Simulation summary

compound  symmetry  theory  result
Mn2NbB4  Immm, #71  r2SCAN  electrons per atom (filled shells, Nb 4d) 4.1; band centre from the Fermi level (filled shells, Nb 4d) -4.51 eV; electrons per atom (filled shells, Mn 3d) 5.7; band centre from the Fermi level (filled shells, Mn 3d) -2.74 eV; electrons per atom (filled shells, B 2p) 2.6; band centre from the Fermi level (filled shells, B 2p) -5.42 eV
Co2Ir  C2/m  r2SCAN  electrons per atom (filled shells, Co 3d) 7.7; band centre from the Fermi level (filled shells, Co 3d) -2.85 eV; electrons per atom (filled shells, Ir 5d) 8.0; band centre from the Fermi level (filled shells, Ir 5d) -3.56 eV
U2KRb2O7  Cmcm, #63  r2SCAN+U  electrons per atom (filled shells, Rb 4p) 5.9; band centre from the valence band top (filled shells, Rb 4p) -10.42 eV; electrons per atom (filled shells, K 3p) 6.0; band centre from the valence band top (filled shells, K 3p) -12.97 eV; electrons per atom (filled shells, U 6d) 1.7; band centre from the valence band top (filled shells, U 6d) -3.95 eV
In2AgBa2  C2/m, #12  r2SCAN  electrons per atom (filled shells, In 5p) 2.8; band centre from the Fermi level (filled shells, In 5p) -1.62 eV